Computed values

## GaAl7N8 (Cm, no. 8), B-on-N substitution (BN), chemically ordered alloy, 4b position with a first shell of 3 Al and 1 Ga at a mean radius of 1.90 Å, growth most favourable to this defect, μ − μ_element = -1.45 eV for B and -1.3 eV for N
r²SCAN with HSE06 band edges results
remark: an unsure finite-size correction; not checked against measurements
formation energy with Fermi level at valence band top (charge +4): 0.77 eV
formation energy with Fermi level at valence band top (charge +3): 2.25 eV

## WO3 (P2_1/c, no. 14), B-on-O substitution (BO), at the 4e position coordinated by 2 W atoms, mean bond length 1.91 Å, using elemental reservoirs
HSE06 results
remark: a lower state may be missing; not checked against measurements
formation energy with Fermi level at valence band top (charge +4): -9.73 eV

## rutile TiO2 (P4_2/mnm, no. 136), interstitial Cr atom (Cr_i), chemical potentials referenced to the elemental phases
HSE06 results
remark: a lower state may be missing; an unsure finite-size correction; a hybrid suits this metal reservoir poorly; not checked against measurements
formation energy with Fermi level at valence band top (charge +6): -11.83 eV

## In4AsP3 (P-43m, no. 215), S-on-P substitution (SP), atomically ordered alloy, growth limit most favourable to defect formation, sulfur and phosphorus chemical potentials of -1.04 and -0.33 eV, respectively, measured from the elements
r²SCAN+rVV10 with HSE06 band edges + a hydrogenic model with r²SCAN's band mass results
remark: not checked against measurements
formation energy with Fermi level at valence band top (charge 0): 0.46 eV

## Si-I, substitutional Er (ErSi), under the most favourable growth conditions for the dopant, Δμ_Er = -1.83 eV and Δμ_Si = 0 eV relative to the elemental phases
r²SCAN with HSE06 band edges results
remark: not converged with the cell's size; the guest's 4f shell is frozen; not checked against measurements
formation energy with Fermi level at valence band top (charge +1): 3.85 eV
formation energy with Fermi level at valence band top (charge 0): 4.29 eV
formation energy with Fermi level at valence band top (charge -1): 4.96 eV
formation energy with Fermi level in mid gap: 4.29 eV

## 1T-HfS2 (P-3m1), Al on Hf's site, in the growth that favours it most, with chemical potentials relative to the elements of -2.92 eV for Al and -5.1 eV for Hf
r²SCAN+rVV10 with HSE06 band edges results
remark: not checked against measurements
formation energy with Fermi level at valence band top (charge +1): 1.47 eV
formation energy with Fermi level at valence band top (charge -1): 1.63 eV
formation energy with Fermi level in mid gap: 0.70 eV

## zinc-blende GaAs, interstitial Ti atom (Ti_i), at the chemical-potential limit giving the lowest formation energy, Δμ(Ti) = -1.32 eV (elemental reference)
r²SCAN with HSE06 band edges results
remark: a lower state may be missing; an unsure finite-size correction; not checked against measurements
formation energy with Fermi level at valence band top (charge +4): 2.17 eV
formation energy with Fermi level at valence band top (charge +3): 1.79 eV

## zinc-blende GeSi (F-43m, no. 216), Ba-on-Si substitution (BaSi), under the most favourable growth conditions for the dopant, Δμ_Ba = -1.87 eV and Δμ_Si = 0 eV relative to the elemental phases
r²SCAN with HSE06 band edges results
remark: not converged with the cell's size; not checked against measurements
formation energy with Fermi level at valence band top (charge 0): 4.63 eV
formation energy with Fermi level at valence band top (charge -1): 5.38 eV
formation energy with Fermi level at valence band top (charge -2): 6.39 eV
formation energy with Fermi level in mid gap: 4.63 eV

## zinc-blende InAs, Mg-on-In substitution (MgIn), under the most favourable growth conditions for the dopant, Δμ_Mg = -1.26 eV and Δμ_In = -0.66 eV relative to the elemental phases
r²SCAN+rVV10 with HSE06 band edges results
remark: not checked against measurements
formation energy with Fermi level at valence band top (charge -1): 0.86 eV
formation energy with Fermi level in mid gap: 0.65 eV

## 3C-SiC, As-on-Si substitution (AsSi), under the most favourable growth conditions for the dopant, Δμ_As = 0 eV and Δμ_Si = -0.59 eV relative to the elemental phases
r²SCAN with HSE06 band edges results
remark: not checked against measurements
formation energy with Fermi level at valence band top (charge +1): 0.07 eV
formation energy with Fermi level in mid gap: 1.18 eV

## tetragonal HfO2, H-on-O substitution (HO), under the most favourable growth conditions for the dopant, Δμ_H = -0.71 eV and Δμ_O = -5.52 eV relative to the elemental phases
r²SCAN with HSE06 band edges results
remark: not checked against measurements
formation energy with Fermi level at valence band top (charge +3): -10.65 eV
formation energy with Fermi level at valence band top (charge +1): -4.19 eV
formation energy with Fermi level in mid gap: -1.10 eV

## InAl7N8 (Cm, no. 8), Fe-on-In substitution (FeIn), ordered alloy phase, chemical potential of iron set to -0.05 eV and of indium to 0 eV, measured from their elemental values
r²SCAN with HSE06 band edges results
remark: the defect may not keep this charge in a larger cell; not checked against measurements
formation energy with Fermi level at valence band top (charge +3): -1.40 eV

## hexagonal BN, Li-on-B substitution (LiB), under the most favourable growth conditions for the dopant, Δμ_Li = -0.68 eV and Δμ_B = -1.77 eV relative to the elemental phases
r²SCAN+rVV10 with HSE06 band edges results
remark: not converged with the cell's size; not checked against measurements
formation energy with Fermi level at valence band top (charge 0): 5.39 eV
formation energy with Fermi level at valence band top (charge -1): 8.01 eV
formation energy with Fermi level in mid gap: 5.26 eV

## t-ZrO2, interstitial Si atom (Si_i), chemical potentials referenced to the elemental phases
HSE06 results
remark: a lower state may be missing; the guest may have taken a host atom's site; not checked against measurements
formation energy with Fermi level at valence band top (charge 0): 6.11 eV

## alpha-Si3N4 (P31c, no. 159), C-on-Si substitution (CSi), at the 6c position, 4 × N at ⟨d⟩ = 1.74 Å, under the growth limit most favourable to the dopant (Δμ_C = 0 eV, Δμ_Si = -1.6 eV, zero = pure element)
r²SCAN with HSE06 band edges results
remark: not checked against measurements
formation energy with Fermi level at valence band top (charge 0): 4.26 eV
formation energy with Fermi level at valence band top (charge -1): 8.66 eV
formation energy with Fermi level at valence band top (charge -2): 13.59 eV
formation energy with Fermi level in mid gap: 4.26 eV

## 2H-MoS2, As-on-S substitution (AsS), under the most favourable growth conditions for the dopant, Δμ_As = -0.19 eV and Δμ_S = -1.23 eV relative to the elemental phases
r²SCAN+rVV10 with HSE06 band edges + a hydrogenic model with r²SCAN's band mass results
remark: not checked against measurements
formation energy with Fermi level at valence band top (charge 0): 1.00 eV